{"compound": "tetragonal copper dialuminide", "space_group": "I4/mcm, No. 140", "system": "Mn substituting for Al (Mn_Al)", "method": "PBEsol on r²SCAN geometries", "remark": "not checked against measurements", "E_sol(Mn), μ_Mn = E_bulk(Mn), μ_Al = E_bulk(Al) [eV]": 0.77}
{"compound": "wz-AlN:Mg,Si with 8.33% Mg and 8.33% Si as percentages of all cation sites", "system": "(0001) film at +2% biaxial strain, one quasi-random Al40Mg4Si4N48 cell, single domain", "method": "r²SCAN", "remark": "the same calculation in r2SCAN+rVV10 missed its lab check", "piezoelectric charge constant d33,f of a clamped film, perpendicular to the film plane [pm/V]": 6.03}
{"compound": "amorphous Al2O3 film surface with an areal OH density of 7.2/nm²", "system": "2,2,6,6-tetramethyl-3,5-heptanedione (enol) adsorbed, 2.22 nm² cell", "method": "ωB97M-V//r²SCAN+rVV10", "remark": "not checked against measurements; one patch of a glass that a learned potential made; the slab has a lower form", "adsorption energy for molecular (undissociated) adsorption, negative if favourable [eV]": -1.59}
{"compound": "electron-induced cleavage of a free Sb(NH2)2 molecule into neutral Sb(NH2), the NH2⁺ fragment ion and 2 outgoing electrons", "method": "ωB97M-V//ωB97X-D3(BJ)", "remark": "not checked against measurements; a ground state's spin is unsure", "thermodynamic threshold (T = 0 K) [eV]": 13.72}
{"compound": "wurtzite Al0.67Sc0.33N doped with 25% Ga on the cation sites", "system": "stress-free, one quasi-random Al20Sc16Ga12N48 cell", "method": "HSE06", "remark": "the same calculation in r2SCAN+rVV10 missed its lab check", "ε∞,⊥": 4.96, "ε∞ parallel to c": 5.16}
{"compound": "ZB gallium arsenide", "system": "Cl diffusing interstitially, path: the lowest for long-range travel, charge +1", "method": "PBEsol", "E_mig [eV]": 1.20}
{"compound": "HBr on amorphous Si2N2O with NH2, OH and NH surface densities of 1.7, 3.4 and 3.4 nm⁻²", "system": "coverage 0.85 per nm², reacted: split into Br (unbound) and H (on N), 1 Br-H bond opened", "method": "r²SCAN+rVV10", "remark": "not checked against measurements; one small patch, and a learned potential made the glass; the surface is metastable, as it has a lower form; other products may be lower", "reactive adsorption energy relative to the gas-phase molecule (negative = exothermic) [eV]": -1.23}
{"compound": "cubic magnesium oxide", "space_group": "Fm-3m, No. 225", "system": "Bi substituting for Mg (Bi_Mg)", "method": "r²SCAN with HSE06 band edges", "highest stable charge state [e]": 3, "lowest stable defect charge state [e]": -1}
{"compound": "oxygen vacancy near the a-Al2O3/a-InGa3Zn2O8 interface", "system": "1.1 Å into the amorphous InGa3Zn2O8 from interface 1, total charge +1, reaction: H in the O vacancy → the vacancy + H on a nearby anion", "method": "r²SCAN", "remark": "one path at one site in one model; not checked against measurements", "activation energy of the forward reaction [eV]": 1.29, "energy of the transition state relative to the final state [eV]": 0.69, "energy difference between final and initial states, E_f − Ei [eV]": 0.60}
{"compound": "amorphous Si3N4 surface with 4.3 NH2 nm⁻² and 4.3 NH nm⁻²", "system": "reaction [C2H2N3]* + Hf(NMe2)4 → NMe2* + [C2H2N3]Hf(NMe2)3 (Hf(NMe2)4 = tetrakis(dimethylamido)hafnium) at a full inhibitor layer of 1,2,4-triazole (bound by triazole + NH2* → C2H2N3* + NH3; 3.4 per nm²), less one molecule per cell,, 1.16 nm² cell, gas at 10 Pa", "method": "transition-state theory on r²SCAN+rVV10", "remark": "not checked against measurements; its edge-sharing tetrahedra may be unusually reactive; one patch of a glass that a learned potential made; the slab has a lower form; with estimated vibrations", "log10 of the net rate per site in s⁻¹ at 150 °C, ignoring competing reactions": -13.9, "log10 of the net rate per site in s⁻¹ at 250 °C, ignoring competing reactions": -12.3, "log10 of the net rate per site in s⁻¹ at 350 °C, ignoring competing reactions": -11.2}
{"compound": "model SiOCH: methylated a-SiO2, 2.8 Si-CH3 nm⁻², 1.4 OH nm⁻²", "system": "reaction C-H* + RuO4 → C-(RuO4·H)* at a full inhibitor layer of HCOOH (bound by HCOOH + OH* → CHO2* + H2O; 1.4 per nm²), 1.45 nm² cell", "method": "r²SCAN+rVV10", "remark": "one patch of a glass that a learned potential made; the slab may have a lower form", "transition-state Bader charge of the reacting C atom [e]": -0.84, "transition-state Bader charge of the reacting H atom [e]": 0.45}
{"compound": "surface reaction C5H5* → cyclo[CCHCHCHCH]* + H* over W(110)", "method": "rev-vdW-DF2", "remark": "not checked against measurements", "ΔEr (each adsorbed species calculated separately) [eV]": -0.29}
{"compound": "OH adsorbed on hydroxylated β-Ga2O3(010), with 5.8 terminal OH and 5.8 bridging OH per nm²", "system": "coverage 0.73 per nm², intact", "method": "r²SCAN+rVV10", "substrate deformation energy E_def,sub [eV]": 0.41, "molecular deformation energy on adsorption [eV]": 0.00, "adsorbate-surface interaction energy relative to the deformed fragments [eV]": -1.51, "nonlocal dispersion contribution to the adsorption energy [eV]": -0.14, "change in zero-point vibrational energy on adsorption [eV]": 0.12, "highest normal-mode wavenumber of the adsorbate in the harmonic approximation [1/cm]": 3508}
{"compound": "reaction SiHCl2I(g) + e⁻ → SiHCl2⁻(g) + I(g)", "method": "ωB97M-V//ωB97X-D3(BJ)", "remark": "not checked against measurements", "thermodynamic threshold (T = 0 K) [eV]": 0.69}
{"compound": "(-121) twin boundary in monoclinic ZrO2", "method": "HSE06", "remark": "not checked against measurements; a lower structure may exist", "σGB (grain boundary energy) [J m⁻²]": 1.555}
{"compound": "Al substituting for Si at the (112)[1-10] symmetric tilt grain boundary in C11b MoSi2", "system": "substituting for Si 2.8 Å from the boundary plane, one solute atom per 0.82 nm²", "method": "r²SCAN", "remark": "not checked against measurements", "bulk-to-segregation-site energy difference for the solute, substitutional in bulk MoSi2 as reference (negative = exothermic segregation) [eV]": -0.10}
{"compound": "aqueous [Au(NO3)(H2O)]", "system": "linear, singlet, ligand bound by 1 O; ligand, in any protonation state: nitrate", "method": "ωB97M-V/SMD//B3LYP-D4 with no outer waters", "intrinsic atomic orbital (IAO) charge of the Au atom [e]": 0.59, "Σq_IAO over the NO3 ligand [e]": -0.77, "aqua ligand charge (IAO) [e]": 0.19, "IAO charge on the most positive H [e]": 0.455}
{"compound": "cubic nickel monoaluminide", "space_group": "Pm-3m, No. 221", "system": "Au substituting for Al (Au_Al), rich limits set by the pure elements or spontaneous vacancies, ignoring other compounds", "method": "optB86b-vdW on r²SCAN geometries", "remark": "not checked against measurements", "dissolution energy of Au from bulk Au (Ni-rich) [eV]": -0.01, "dissolution energy of Au from bulk Au (Al-rich) [eV]": 1.05}
{"compound": "pristine monoclinic HfO2(-111)", "system": "C atom (in C2H3O2; bonded to 3 H and C) of reacted acetic acid (split into C2H3O2 (on Hf) and H (on O)), coverage 0.76 per nm²", "method": "HSE06 ΔSCF on r²SCAN+rVV10 geometries", "remark": "its lab check passed, but had no case like this; other products may be lower", "C 1s BE (vs. E_vac of the adsorbate-free surface, one-point calibration to experiment) [eV]": 290.56}
{"compound": "interstitial H in amorphous Ga-Zn oxide (Ga:Zn = 1:2)", "system": "mean over sites", "method": "HISS + transition-state theory with r²SCAN prefactors", "remark": "a learned potential made the glass; not checked against measurements; in r2SCAN it would probably ionise first at some sites; a larger cell would probably lower r2SCAN's barrier at some sites", "log10 of the rate in Hz at 100 °C for the lowest-barrier hop that takes H off a metal and into a hydroxyl, charge -1": -6.2, "log10 of the rate in Hz at 250 °C for the lowest-barrier hop that takes H off a metal and into a hydroxyl, charge -1": -0.7, "log10 of the rate in Hz at 400 °C for the lowest-barrier hop that takes H off a metal and into a hydroxyl, charge -1": 2.4}
{"compound": "the gas-phase dissociation TMDSO → (CH3)2SiHOSiH(CH2)CH3 + H", "system": "parent molecule: 1,1,3,3-tetramethyldisiloxane", "method": "r²SCAN-D4//ωB97X-D3(BJ)", "remark": "not checked against measurements", "energy required to break the bond at T = 0 K [eV]": 4.11}
{"compound": "RhAl(110), Al/Rh-terminated: CCCC* → 2 C2*", "method": "rev-vdW-DF2", "remark": "this method missed its lab check", "reaction barrier measured from the adsorbed reactant [eV]": 1.29}
{"compound": "polar Pca2_1 Hf0.5Zr0.5O2(001) slab between the (0001) faces of two hafnium electrodes shorted together", "system": "8 cation planes thick, ordered alloy, hcp Hf strained to fit the film, abrupt single-domain model, polarization counted from cubic fluorite, planes counted from the interface that the polarization points away from", "method": "r²SCAN+rVV10", "remark": "not checked against measurements; the electrode is strained by up to 5.1%", "local cation–anion polar displacement normal to the interface at cation plane 2 [angstrom]": 0.30, "local cation–anion polar displacement normal to the interface at cation plane 3 [angstrom]": 0.31, "local cation–anion polar displacement normal to the interface at cation plane 4 [angstrom]": 0.31, "local cation–anion polar displacement normal to the interface at cation plane 5 [angstrom]": 0.32, "local cation–anion polar displacement normal to the interface at cation plane 6 [angstrom]": 0.32, "local cation–anion polar displacement normal to the interface at cation plane 7 [angstrom]": 0.32}
{"compound": "Al", "space_group": "Fm-3m", "system": "H-H pair (interstitial H), 108-site supercell, 2.79 Å apart, sharing 1 host neighbour, each H beside 4 Al", "method": "r²SCAN", "change in total relaxation volume on association of the two defects [Å3]": 0.2, "largest shift in position of any host atom [angstrom]": 0.19, "partial charge on hydrogen from Bader analysis [e]": -1.18, "minimum H-Al distance [angstrom]": 1.83}